Formula & Symmetry & System & Theory & Remark & Result \\
\hline
half-Heusler LuPtSb & F-43m & Pb substituting for Sb, 1 in 8 & PBEsol & - & ΔE_sub 1.02 eV \\
MgSSeZn & P63mc, hexagonal & neutral vacant magnesium site (Va_{Mg}), 32-atom supercell, referenced to the pure elements & PBEsol & doubtful & ΔE_f 5.38 eV \\
Al5NiPt2Ru2 & P4/mmm, tetragonal & neutral antisite aluminum on the platinum sublattice (Al_{Pt}), 40-atom supercell, referenced to the pure elements & r2SCAN & - & ΔE_f 1.90 eV \\
KPbF2Br & Cmcm & (100) surface, 8.9 Å film & PBEsol & - & CBM depth below vacuum 2.25 eV \\
Au3CuMg4(11-20) slab & R-3m, rhombohedral & 6.8 Å slab & r2SCAN & - & vacuum work function 4.01 eV \\
wurtzite indium arsenide & P63mc, hexagonal & ruthenium incorporated on the indium sublattice (Ru_{In}), 25% Ru-doped & LDA (VWN) & - & calculated energy gap between occupied and unoccupied states 0.000 eV \\
Ag3NaS4Zr & P-43m, cubic & - & GAM & - & highest zone-center phonon frequency of the computed cell 338.9 1/cm; ν (Hill average) 0.303; longitudinal wave speed c_L in a polycrystal 3.150 km/s; speed of sound (shear waves, polycrystal) 1.674 km/s; Debye temperature from elastic wave velocities 184.5 K \\
Ge3NiPd3Pt2 & Pm, monoclinic & zinc incorporated on the platinum sublattice (Zn_{Pt}) (4-fold site), sublattice concentration 1/8 & HSE06 & - & electronic density of states near the Fermi level (within about 0.4 eV) 0.149 states/eV per atom \\